## low-density a-InGaZnO4 (ρ = 5.24 g/cm³), Zn atom (bonded to 4 O and 1 H; to 4 O without the defect; 1.90 Å from the defect) at an O vacancy holding one H (charge +1; as H on metal; the missing O was bonded to 2 In, 1 Ga and 1 Zn; nearest metals Ga at 1.8 Å, Zn at 2.0 Å, In at 2.5 Å, In at 3.1 Å and In at 3.7 Å)
r2SCAN results
remark: not checked against measurements; a learned potential made the glass; without the cell's charged background, about 0.2 eV higher per unit of positive charge; with the core hole its sign may differ
initial-state Zn 1s core-level binding energy shift relative to the Zn average in the defect-free film: 0.28 eV
Zn 1s binding energy shift in the initial-state approximation, relative to the same atom without the defect: -0.37 eV

## amorphous In-Zn-O with In:Zn = 1:3, Zn atom (with a share of the trapped electrons; neighbours O at 1.94 and 2.10 Å; nearest metal Zn at 2.40 Å; 4.4 Å from the defect) at an O vacancy holding one H (charge -1; as H on metal; the missing O was bonded to 2 In and 2 Zn; nearest metals Zn at 1.8 Å, In at 2.0 Å, In at 2.3 Å, Zn at 2.4 Å and Zn at 3.3 Å)
r2SCAN results
remark: not checked against measurements; a learned potential made the glass; it may ionize in a larger cell; metals trap two of the electrons, and in HSE06 such forms are almost never as stable as charge +1; without the cell's charged background, about 0.2 eV higher per unit of positive charge; with the core hole its sign may differ
initial-state Zn 1s core-level binding energy shift relative to the Zn average in the defect-free film: 0.96 eV
Zn 1s binding energy shift in the initial-state approximation, relative to the same atom without the defect: 0.53 eV